According to rev-vdW-DF2, a stack of MoSe2, WSe2 and WSe2 (bottom to top) in AbA BcB CaC stacking (bottom-up stacking notation, uppercase anions, strained into a commensurate 1×1 cell) (remark: not checked against measurements) has a valence band maximum relative to the vacuum above of -5.193 eV and a conduction band minimum relative to the vacuum above of -4.151 eV.

At the optB88-vdW//rev-vdW-DF2 level, the reaction 2 Co(CO)3(NO)(g) + 1/2 Si2Cl6(g) + 13/2 H2(g) → Co2Si(s) + 6 CO(g) + 3 HCl(g) + 2 NH3(g) + 2 H2O(g) (remark: this method missed its lab check, putting depositions too far uphill) shows an electronic reaction energy of 0.47 eV, a reaction free energy with each gas at 1 bar (200 °C) of -1.99 eV, a reaction free energy with each gas at 1 bar (300 °C) of -2.62 eV and a reaction free energy with each gas at 1 bar (400 °C) of -3.23 eV.

At the transition-state theory on r²SCAN+rVV10 level, MoCl5 adsorbed on a full inhibitor layer of ethanol (bound by EtOH → C2H5O* + ½ H2; 6.7 per nm²) on bare (110) face of tungsten (10 Pa gas pressure, 1.48 nm² cell) (remark: not checked against measurements; each molecule is taken to wait as the bound ion; the adsorbed precursor is ionized, so this holds only at about one per cell; with estimated vibrations) shows a log10 of the equilibrium fractional coverage by the intact molecule, ignoring reactions (400 °C) of 0.0.

At the r²SCAN+rVV10 on rev-vdW-DF2 geometries level, an ordered monolayer of the amine C8H19N (R-NH2 → RNH2*, R = octyl) on bare monoclinic ZrO2(-111) substrate (surface density 2.25 molecules per nm², 1 in each cell) (remark: this kind of calculation missed its lab check; such changes were mostly too negative) shows a change in work function on coating (the step in the vacuum level, with no band bending) of -1.60 eV.

At the r2SCAN meta-GGA level, interstitial H complexed with N on a lattice site in diamond (carbon) (most stable geometry for each charge state) shows a lowest principal value of the elastic dipole (positive if it expands the crystal) (charge 0) of -0.6 eV, a middle principal value of the elastic dipole (positive if it expands the crystal) (charge 0) of -0.6 eV and a highest principal value of the elastic dipole (positive if it expands the crystal) (charge 0) of 41.1 eV.

According to r2SCAN meta-GGA, an O atom (neighbours Zn at 1.93 Å (which has 4 O), In at 2.10 Å (5 O), In at 2.11 Å (4 O); 2.45 Å from the defect) at interstitial H (charge -1; as H on metal; nearest metals Zn at 1.7 Å, In at 2.0 Å, Zn at 2.7 Å, In at 2.8 Å and In at 3.2 Å) in amorphous indium zinc oxide with an atomic In:Zn ratio of 2:1 (remark: such values missed their lab check; a learned potential made the glass; usually not the lowest form at this charge) has a quadrupole coupling C_Q of ¹⁷O of 5.18 MHz and a field-gradient asymmetry η of 0.49.

According to LAK on r²SCAN geometries, a Ga atom (bonded to 4 O at 1.83 to 1.88 Å) in non-crystalline In–Ga–Zn oxide with [In]:[Ga]:[Zn] = 1:3:6 (non-defective cell, melt-quench realization 1) (remark: such values missed their lab check; a learned potential made the glass) has a quadrupole coupling C_Q of ⁷¹Ga of 18.6 MHz.

According to LAK + Boltzmann transport, CsCl-type IrAl(110) + 7.9 H/nm² (random deposition, annealed) (averaged over 2 configurations, surface cell area 101 Å²) (remark: the same calculation in r2SCAN missed its lab check on pure metals; a wider cell would probably scatter more) has a diffuseness 1 - p of electron scattering (share of drift momentum lost, 0 if specular) of 0.421, an added resistivity times thickness per surface of a thick film (averaged over current directions) of 20.54 μΩ cm nm, an added resistivity times thickness per surface of a thick film (current along [001]) of 12.03 μΩ cm nm and an added resistivity times thickness per surface of a thick film (current along [1-10]) of 29.31 μΩ cm nm.

At the r²SCAN+rVV10 level, a free-standing (010) film of 4 cation layers cut from brookite (Pbca) TiO2 (indexed on a 9.2 × 5.4 × 5.1 Å cell, bare) (remark: not checked against measurements; the k-mesh can miss a band edge) shows an ionisation energy (mean of both faces) of 7.71 eV, an electron affinity (mean of both faces) of 4.36 eV and a calculated band gap (counting any surface states) of 3.35 eV.

At the ωB97X-D3(BJ) level, the transition state for the gas-phase ligand-exchange reaction GaF3 + BH3 → GaHF2 + BH2F (elementary reaction 2 of 2 in the spin-singlet route) shows a B-F distance (bond that the reaction forms) of 1.40 Å and a B-F Mayer bond order (bond that the reaction forms) of 0.89.

At the r2SCAN meta-GGA level, interstitial B in 4H-SiC (space group P63mc) (4H polytype, charge +3, C3v symmetry, atom: the defect's B, with 4 C and 6 Si as neighbours) shows a single-atom (Einstein) wavenumber (stiffest axis, with all other atoms held) of 525 cm-1, a single-atom (Einstein) wavenumber (middle axis, with all other atoms held) of 521 cm-1 and a single-atom (Einstein) wavenumber (softest axis, with all other atoms held) of 517 cm-1.

According to LDA on PBEsol geometries, hydrogen atoms randomly occupying nitrogen lattice sites in zirconium nitride (space group Fm-3m, #225) (12% of N sites, equivalent to 5.8 per 100 total lattice sites) has a density of states at the Fermi level of 0.33 states/(eV atom).

At the ωB97M(2) with measured sublimation enthalpies level, the reaction Rh(acac)3(g) + 9 (CH3)2NNH2(g) → Rh(s) + 9 CH3NCH2(g) + 9 HCN(g) + 6 CO(g) + 39/2 H2(g) (acac: acetylacetonate) (remark: the same calculation in ωB97M-V missed its lab check) shows a reaction enthalpy at 298 K of 17.68 eV.

At the rev-vdW-DF2 level, epitaxial Cu strained to the in-plane lattice of Pt(111) (remark: the same calculation in r2SCAN+rVV10 missed its lab check on wetting) shows an energy per atom to add monolayer 1 from the unstrained bulk metal (negative if it wets) of -0.13 eV, an energy per atom to add monolayer 2 from the unstrained bulk metal of 0.03 eV, an energy per atom to add monolayer 3 from the unstrained bulk metal of 0.12 eV, a change in surface energy from the first monolayer, against the bulk metal of -0.30 J/m², a binding energy per atom of the first monolayer against free atoms (positive if bound) of 3.73 eV and an energy per atom to bury the first monolayer under the substrate's top layer of -0.30 eV.

At the scalar-relativistic ωB97M-V level, a neutral Cr atom interacting with a neutral Rb atom in vacuum (lowest state found, head-on (180° c.m. scattering), c.m. energies) (remark: not checked against measurements) shows a distance of closest approach (at 1 eV) of 2.207 Å, a distance of closest approach (at 3 eV) of 1.953 Å, a distance of closest approach (at 10 eV) of 1.635 Å, a distance of closest approach (at 30 eV) of 1.346 Å, a distance of closest approach (at 100 eV) of 1.050 Å and a distance of closest approach (at 300 eV) of 0.808 Å.

At the r²SCAN+rVV10 level, wurtzite-type Al0.75Sc0.25N with lanthanum substituted on 16.7% of the cation sites ((0001)-oriented film at +3% epitaxial strain, biaxial, one Al28Sc12La8N48 special quasirandom structure, uniform switching through the hexagonal layered (h-BN-type) phase) (remark: not checked against measurements) shows a switching barrier of 184.5 meV per formula unit, an energy of the reversed state relative to the start, with the dopants left in place of 0.1 meV per formula unit and a spontaneous polarization (half the charge switched along c) of 87.4 μC/cm².

According to r²SCAN+rVV10, a shorted FeCAP made of (001)-oriented Pca21 Hf0.5Zr0.5O2 and (111)-oriented, titanium-terminated TiN electrodes (8 cation planes thick, ordered alloy, rock-salt TiN strained to fit the film, abrupt single-domain model, polarization counted from cubic fluorite, with 1 O added for each outermost cation at its top interface) (remark: not checked against measurements; a band edge is near the Fermi level in r2SCAN+rVV10, so carriers may spill into the film; such voltages were far off in lab checks, mostly with the wrong sign) has a built-in voltage (top electron barrier minus bottom, at zero displacement field) of 0.25 V.

According to scalar-relativistic PBE0, a neutral Mg atom interacting with a neutral Ir atom in vacuum (most stable electronic state found, E = 0 for the dissociated atoms) (remark: not checked against measurements) has an interaction energy (0.6 Å apart) of 743.1 eV, an interaction energy (0.7 Å apart) of 437.7 eV and an interaction energy (0.8 Å apart) of 269.8 eV.

At the transition-state theory on CCSD(T)//PBE0-D3(BJ) level, the gas-phase reaction Bi(OiPr)3 → Bi(OH)(OiPr)2 + propene (remark: not checked against measurements) shows a log10 of the high-pressure rate constant in s⁻¹ (200 °C) of -13.5, a log10 of the high-pressure rate constant in s⁻¹ (300 °C) of -8.7 and a log10 of the high-pressure rate constant in s⁻¹ (400 °C) of -5.2.

According to optB88-vdW//r²SCAN+rVV10, the reaction [C5H8O2]H* + RuO4 → [C5H8O2]ORuO2(OH)* at a full inhibitor layer of pivalic acid (bound by tBuCOOH → C5H9O2* + ½ H2; 3.9 per nm²) on bare TiN(100) (1.78 nm² cell) (remark: not checked against measurements; an unconfirmed saddle; the reference layer relaxed to a lower form) has a transition-state energy (relative to the separated reactants) of 0.49 eV.

At the r2SCAN meta-GGA level, V_Ge near the interface of a pseudomorphic Si0.75Ge0.25 epilayer on Si(001) (d = 0.7 Å from interface 1 into Si0.75Ge0.25, NN: 4 Si) (remark: one site in one model; shallow levels aren't counted; the defect moves or rebonds away from this site) shows a stable charge with the Fermi level at the VBM of Si0.75Ge0.25 of -1 e and a stable charge with the Fermi level at the CBM of Si0.75Ge0.25 of -2 e.

According to HSE06 hybrid DFT, hydrogen interstitial near the heterointerface of an amorphous Al2O3 film on amorphous In3GaZn2O8 (site in a-In3GaZn2O8 at 0.5 Å from interface no. 1, bound to 1 O in the +1 state and to 1 Ga plus 1 Zn in the -1 state) (remark: one site in one model; a metastable level; this method missed its lab check) has a transition level above valence band of amorphous In3GaZn2O8 (0/-1) of 1.99 eV, a transition level below conduction band of amorphous In3GaZn2O8 (0/-1) of 0.28 eV, a transition level above valence band of amorphous Al2O3 (0/-1) of 1.81 eV and a transition level below conduction band of amorphous Al2O3 (0/-1) of 3.62 eV.

According to HSE06 hybrid DFT, interstitial H complexed with a Si substitutional on Al in zincblende aluminum arsenide (most stable geometry for each charge state) (remark: the pair may not be bound; not checked against measurements) has a transition level above valence band (+2/0) of 0.53 eV, a pressure coefficient of the transition level's height above the valence band (+2/0) of -30 meV/GPa and a pressure coefficient of the transition level's depth below the conduction band (+2/0) of 9 meV/GPa.

At the HSE06 (relaxed in HSE06) level, Cl_O in amorphous In-Ga-Zn-O (In:Ga:Zn = 4:1:1) (O site originally coordinated by Ga (2.07 Å) and three In (2.18, 2.19 and 2.20 Å)) (remark: a learned potential made the glass; not checked against measurements; one site in one model) shows a reaction energy of filling the O vacancy (negative if favourable) (from ½Cl2, charge +2 when empty and +1 when filled, Fermi level at the conduction band minimum) of -0.34 eV.